Computed values

DFT-LDA gives the wurtzite polymorph of ZnO ((0001)-oriented film, +2% biaxial strain) (remark: not checked against measurements) a unit-cell edge length a of 3.251 Å and a c of 5.043 Å.
ωB97M-V//ωB97X-D3(BJ) predicts that the SbO₂ + OH⁺ product channel in the gas-phase dissociation of SbO₂(OH)⁺ (remark: not checked against measurements) has a fragmentation energy at 0 K of 4.83 eV.
r2SCAN meta-GGA predicts that a Ga atom (bonded to 4 O; 2.78 Å from the defect) at interstitial H (charge +1; as a hydroxyl; nearest metals Ga at 2.4 Å, Zn at 2.7 Å, In at 2.7 Å, Ga at 2.8 Å and In at 3.0 Å) in non-crystalline In–Ga–Zn oxide with [In]:[Ga]:[Zn] = 1:2:1 (remark: not checked against measurements; a learned potential made the glass; without the cell's charged background, about 0.2 eV higher per unit of positive charge; with the core hole its sign may differ) has an initial-state Ga 1s core-level shift (CLS) from the mean Ga binding energy in the defect-free film of 0.09 eV and an initial-state Ga 1s core-level binding energy shift relative to the same atom in the defect-free structure of 0.18 eV.
r²SCAN on HSE06 geometries predicts that an O vacancy (VO) in monoclinic zirconium oxide (charge +1, spin 1/2, on the O site with 3 Zr at a mean 2.09 Å, about C1 symmetry, nucleus: Zr with 6 O at 2.04 to 2.26 Å, 3.47 Å from the atom with the most spin) (remark: hardly checked against measurements for such a metal; the orbital term is left out, and may be large; the isotropic part lacks core polarization; in a test radical the isotropic part was over 25% off the all-electron value) has an anisotropic component (A∥ − A_iso)/2 of the ⁹¹Zr hyperfine tensor of -10.0 MHz.
ωB97M-V//ωB97X-D3(BJ) gives the gas-phase dissociative ionization e⁻ + Ta(tBu)F4 → TaF4 + tBu⁺ + 2 e⁻ (remark: not checked against measurements) a reaction threshold energy from thermochemistry at 0 K of 9.24 eV.
HSE06 hybrid DFT predicts that wz-AlN:Be,Zr with 4.17% Be and 4.17% Zr as percentages of all cation sites (zero external stress, random alloy modelled by one Al₄₄Be₂Zr₂N₄₈ SQS, no domain walls) (remark: not checked against measurements) has an elastic constant C11 of 384 GPa, an elastic constant C12 of 141 GPa, an elastic constant C13 of 116 GPa, an elastic constant C33 of 349 GPa and an elastic constant C44 of 117 GPa.
rev-vdW-DF2//r²SCAN+rVV10 predicts that the reaction SiMe3(NEt2) → C7H18NSi* + H* (by C-H scission; SiMe3(NEt2) = (diethylamino)trimethylsilane) on W(110) (clean surface) (supercell area of 1.13 nm²) (remark: not checked against measurements) has a ΔEr for forming the adsorbed products from the non-interacting reactants, with the surface annealed of -1.89 eV.
rev-vdW-DF2 on r²SCAN+rVV10 geometries predicts that an Mn adatom on suspended graphene with a double vacancy in which 4 of the edge carbons are substituted by O (remark: not checked against measurements; assumes that the spin changes freely) has a through-plane migration barrier across the sheet from the landing site of 0.70 eV.
rev-vdW-DF2 predicts that NH₃ adsorbed on the Si-terminated NbSi₂(101̄2) surface (remark: this method missed its lab check) has an adsorption energy ΔE_ads (exothermic negative) of -0.90 eV.
DD-RSH-CAM predicts that As substituting for Se (AsSe) in cristobalite-like germanium diselenide (No. 122) (remark: this method missed its lab check on levels) has a PL FWHM (300 K, hole capture, initial charge -1) of 0.30 eV.
optB88-vdW//rev-vdW-DF2 gives cyclo[C(CHCH2)CHCHCHCHCH] adsorbed on Mo(110) (remark: the same calculation in rev-vdW-DF2 missed its lab check) an adsorption energy ΔE_ads (exothermic negative) of -3.74 eV and an E_f (vs. CH₄(g), H₂(g)) of 5.04 eV.
harmonic transition-state theory on r²SCAN+rVV10//rev-vdW-DF2 predicts that the reaction cyclo[C(CHCH3)CHCHCHCH]* + O* → cyclo[C(CHCH2)CHCHCHCH]* + OH* on Ru(0001) (remark: the same calculation in rev-vdW-DF2 missed its lab check on barriers) has a log10 of the forward reaction rate per site in s⁻¹ at unit coverages and 200 °C of -2.6, a log10 of the forward reaction rate per site in s⁻¹ at unit coverages and 300 °C of 0.0, a log10 of the forward reaction rate per site in s⁻¹ at unit coverages and 400 °C of 1.9 and a common logarithm of the rate constant of the back reaction in s⁻¹ per site, at 300 °C and unit coverages of 2.2.
RPBE + defect scattering theory gives a Ni interstitial (Niᵢ) in dinickel silicide (Ni₂Si) (No. 62) (remark: not checked against measurements; a host atom left its site as it relaxed; may depend on the cell's size; another form has nearly the same energy) an isotropic average of the dilute-limit defect resistivity per at.% of 32.9 μΩ cm per at.%.
LAK on r²SCAN geometries gives an In atom (bonded to 6 O; 2.67 Å from the defect) at interstitial H (charge +1; as a hydroxyl; nearest metals In at 2.5 Å, In at 2.7 Å, Ga at 3.0 Å, In at 3.2 Å and In at 3.3 Å) in non-crystalline In–Ga–Zn oxide with [In]:[Ga]:[Zn] = 1:4:1 (remark: such values missed their lab check, which had only other elements; a learned potential made the glass) an indium-115 quadrupolar coupling C_Q of -159 MHz.
HSE06 ΔSCF on r²SCAN+rVV10 geometries gives a C atom (in C6H10; bonded to 2 H and 2 C; one of 2 alike) of reacted 3-hexyne (inserted into a surface Si-Si bond) on Si(100)-2×1 surface saturated with H–Si–Si–OH dimers, all oriented the same way within a row (at a coverage of 0.85/nm²) (remark: not checked against measurements; other products may be lower) a core-level C 1s binding-energy shift (relative to C bonded to 2 H and 2 C in gaseous hexyne) of -1.92 eV.
r²SCAN ΔSCF on r²SCAN+rVV10 geometries gives a C atom (in C5H4N; bonded to H, N and C) of reacted pyridine (split into C5H4N (on Ir and O) and H (on Ir)) on Ir(111), with a quarter layer of O in fcc hollows (2×2) (coverage 0.98 per nm²) (remark: not checked against measurements; other products may be lower) a core-level C 1s binding-energy shift (relative to C bonded to H, N and C in gaseous pyridine, after adding the adsorbate-free surface's work function) of -0.99 eV, an initial-state part of the C 1s shift (relative to C bonded to H, N and C in gaseous pyridine, after adding the adsorbate-free surface's work function) of 1.40 eV and a final-state (screening) part of the C 1s shift (relative to C bonded to H, N and C in gaseous pyridine, after adding the adsorbate-free surface's work function) of -2.39 eV.
DD-r²SCAN gives a Ge interstitial (Geᵢ) in zinc-blende SiGe (ordered alloy, total magnetic moment 0 μB for q = +2 and 1 μB for q = +1) (remark: one charge is never the lowest (negative U); such values missed their lab check) a vertical transition energy for radiative electron capture, initial charge state +2 of 0.28 eV, a vertical photoionisation energy for electron release from charge state +1 of 0.47 eV, a vertical emission energy for recombination of a valence band hole with the defect in charge state +1 of 0.63 eV and a vertical excitation energy from the VBM to the defect level, initial charge state +2 of 0.82 eV.
r²SCAN with HSE06 band edges gives Hf on Si's site in alpha-Si3N4 (P31c) (on the 6c site with 4 N neighbours at a mean 1.74 Å, in the growth that favours it most, with chemical potentials relative to the elements of -2.99 eV for Hf and -1.6 eV for Si) (remark: not converged with the cell's size; not checked against measurements) an E_form at the VBM (q = 0) of 1.64 eV, an E_form at the VBM (q = -1) of 6.95 eV, an E_form at the VBM (q = -2) of 12.60 eV and a formation energy for EF in the middle of the band gap of 1.64 eV.
r2SCAN meta-GGA gives interstitial S (Sᵢ) diffusion in IGZO (InGaZnO₄) (No. 10) (with its cations ordered, path: the lowest for long-range travel along one line, charge 0) (remark: a rival form or path lies close; not checked against measurements) a lowest principal component of the activation elastic dipole tensor, transition state minus the orientation average of the ground state (positive if the crystal expands) of -10.2 eV, a second-largest eigenvalue of the migration dipole tensor P_sad − ⟨Pgs⟩, ground state averaged over its orientations, positive sign for dilation of 2.1 eV and a largest principal value of the saddle-point elastic dipole tensor relative to the orientationally averaged ground-state dipole tensor (positive for lattice expansion) of 10.0 eV.
r²SCAN+rVV10 gives one triplet O2 molecule in Si₂N₂O with an amorphous structure (at the transition state in the bottleneck of one simulation cell, centered 1.92 Å from the nearest atom of the unperturbed glass, shortest contact O···Si 1.99 Å) (remark: a learned potential made the glass; the search can miss sites where the gas takes an electron or reacts; for the intact gas, which may also react with the glass; the gas reacts beyond the saddle; the gas is partly an ion, which semilocal DFT favours; some of the gas's spin passes to the glass) a largest harmonic wavenumber of the guest species with the host immobilized of 1160 cm⁻¹, a 2nd largest harmonic wavenumber of the guest species with the host immobilized of 490 cm⁻¹, a 3rd highest harmonic frequency of the guest (host atoms fixed) of 370 cm⁻¹, a rigid-host harmonic frequency ω of guest mode 4 (in descending order of frequency) of 260 cm⁻¹ and a rigid-host harmonic frequency ω of guest mode 5 (in descending order of frequency) of 190 cm⁻¹.
r2SCAN meta-GGA gives Al substituting for Ti (AlTi) in titanium disilicide (TiSi₂) (No. 70) (remark: not checked against measurements) a defect formation energy of dissolved Al, chemical potentials fixed by bulk Al and bulk Ti of 3.17 eV.
B2GP-PLYP-D3(BJ)//ωB97X-D3(BJ) gives the gas-phase dissociation SnF4(NHMe2) → SnF4 + HNMe2 (remark: not checked against measurements) a BDE at 0 K of 1.49 eV.
ωB97M-V//PBE0-D3(BJ) predicts that the gas-phase reaction BH2(NEt2) → BH2(NHEt) + C2H4 (remark: not checked against measurements) has a one-step enthalpy of the transition state relative to the reactants at 298 K of 361.6 kJ/mol, an activation Gibbs energy ΔG‡ at 298 K and 1 bar for a single step of 357 kJ/mol, an activation Gibbs energy ΔG‡ at 500 K and 1 bar for a single step of 353 kJ/mol and an activation Gibbs energy ΔG‡ at 700 K and 1 bar for a single step of 349 kJ/mol.
r2SCAN meta-GGA gives an added N atom (bonded to 1 Ti at 1.90 Å and 2 Hf at 1.95 to 2.14 Å; 2.1 Å into the monoclinic HfO2(010) from the electrode's outer plane) at N on O's site (2.1 Å into the monoclinic HfO2(010) from the electrode's outer plane) in a stack of TiN(001)/HfO₂(010)/TiN(001) heterostructure with HfO₂ in the monoclinic phase (remark: one small model of the interface; the stack has a lower, rebuilt form; includes a wider rearrangement of the stack; atoms move off their sites) a ground-state atoms-in-molecules (AIM) charge on N of -1.57 e and a screening charge (electrons gained) on the core-hole atom in bands within roughly 1 eV of EF of 0.00.